Calculated properties

hexagonal Li<sub>3</sub>Lu<sub>3</sub>Sn<sub>2</sub>Ge (P-62m, hexagonal), spin-paired calculation / r²SCAN / shear modulus 45 GPa / Young's modulus 108 GPa
tetragonal LaCuBiSb (P4/nmm, tetragonal) / r²SCAN / shear modulus 29 GPa / Young's modulus 76 GPa
orthorhombic ZrVP (Pnma, orthorhombic) / GGA-PBE / shear modulus 108 GPa / Young's modulus 269 GPa
tetragonal Pd<sub>4</sub>HgZn<sub>2</sub>Sn (P4/mmm, tetragonal) / r²SCAN / shear modulus 22 GPa / Young's modulus 63 GPa
La2SiB7 (Pmc21) / r²SCAN / shear modulus 140.8 GPa / Young's modulus 326 GPa
marcasite-type osmium diphosphide (Pnnm, orthorhombic) / r²SCAN / shear modulus 172 GPa / Young's modulus 410 GPa
rhombohedral TlHg<sub>2</sub>SbTe<sub>4</sub> (R-3m, rhombohedral) / r2SCAN+rVV10 / shear modulus 10 GPa / Young's modulus 28 GPa
cubic CeGdRu<sub>6</sub>C<sub>2</sub> (Fm-3m, cubic) / r²SCAN / shear modulus 123 GPa / Young's modulus 313 GPa
orthorhombic In<sub>2</sub>Ti<sub>3</sub>TeO<sub>12</sub> (Cmm2, orthorhombic) / r²SCAN / shear modulus 91 GPa / Young's modulus 238 GPa
LiNi4ZnGe2 (R-3m) / r²SCAN / shear modulus 53 GPa / Young's modulus 142 GPa
tetragonal Sr<sub>2</sub>Ru<sub>3</sub>RhSi<sub>4</sub> (P-4m2, tetragonal) / r²SCAN / shear modulus 68 GPa / Young's modulus 162 GPa
tetragonal MgTi<sub>2</sub>Rh<sub>4</sub>Pd<sub>5</sub> (P4/mmm, tetragonal) / r²SCAN / shear modulus 91 GPa / Young's modulus 237 GPa
rhombohedral RbPt<sub>4</sub>Ge<sub>2</sub> (R-3m, rhombohedral) / r²SCAN / shear modulus 27 GPa / Young's modulus 72 GPa
hexagonal GdHg<sub>2</sub> (P6/mmm, hexagonal) / r²SCAN / shear modulus 30 GPa / Young's modulus 77 GPa
TiTa3C4 (Pm-3m) / r²SCAN / shear modulus 233.4 GPa / Young's modulus 564 GPa
monoclinic NaCuO<sub>2</sub> (sodium cuprate(III)) (C2/m, monoclinic) / r2SCAN+rVV10 / shear modulus 39.9 GPa / Young's modulus 102 GPa
hexagonal Zr<sub>6</sub>NiAl<sub>2</sub> (P-62m, hexagonal) / r²SCAN / shear modulus 55 GPa / Young's modulus 141 GPa
hexagonal Zr<sub>3</sub>Be<sub>4</sub>Si<sub>2</sub> (P-62m, hexagonal) / r²SCAN / shear modulus 115 GPa / Young's modulus 269 GPa
rhombohedral CsICl<sub>2</sub> (cesium dichloroiodide) (R-3m, rhombohedral) / r²SCAN / shear modulus 6 GPa / Young's modulus 16 GPa
hexagonal NiCN<sub>2</sub> (nickel carbodiimide) (P6<sub>3</sub>/mmc, hexagonal) / GGA-PBE / shear modulus 50 GPa / Young's modulus 132 GPa
tetragonal ScNi<sub>2</sub>Si<sub>2</sub> (I4/mmm, tetragonal) / GGA-PBE / shear modulus 61 GPa / Young's modulus 160 GPa
monoclinic Nd<sub>2</sub>FeOs<sub>3</sub>B<sub>4</sub> (C2, monoclinic), spin-paired calculation / GGA-PBE / shear modulus 60 GPa / Young's modulus 162 GPa
trigonal ScV<sub>2</sub>GeB<sub>4</sub> (P3m1, trigonal) / r²SCAN / shear modulus 159 GPa / Young's modulus 376 GPa
rhombohedral HoHfTa<sub>3</sub>C<sub>5</sub> (R3m, rhombohedral) / GGA-PBE / shear modulus 193.5 GPa / Young's modulus 465 GPa
β-silver telluride, spin-paired calculation / r2SCAN+rVV10 / shear modulus 12.4 GPa / Young's modulus 34.3 GPa
tetragonal SrMn<sub>2</sub>Si<sub>2</sub> (I4/mmm, tetragonal) / r²SCAN / shear modulus 60 GPa / Young's modulus 140 GPa
orthorhombic YbLuMgSi<sub>2</sub> (Cmmm, orthorhombic) / r²SCAN / shear modulus 59.2 GPa / Young's modulus 140 GPa
trigonal K<sub>2</sub>PtC<sub>2</sub> (P-3m1, trigonal) / r2SCAN+rVV10 / shear modulus 20 GPa / Young's modulus 53 GPa
MgZn(CN2)2 (R-3m) / r2SCAN+rVV10 / shear modulus 27 GPa / Young's modulus 76 GPa
monoclinic Tl<sub>3</sub>Hg<sub>2</sub>ScO<sub>3</sub> (P2<sub>1</sub>/m, monoclinic) / r2SCAN+rVV10 / shear modulus 13 GPa / Young's modulus 33 GPa
hexagonal LaCo<sub>4</sub>B (P6/mmm, hexagonal), spin-paired calculation / r²SCAN / shear modulus 67 GPa / Young's modulus 177 GPa
monoclinic TiVNi<sub>2</sub>Si<sub>2</sub> (P2<sub>1</sub>/m, monoclinic), spin-paired calculation / r²SCAN / shear modulus 109 GPa / Young's modulus 277 GPa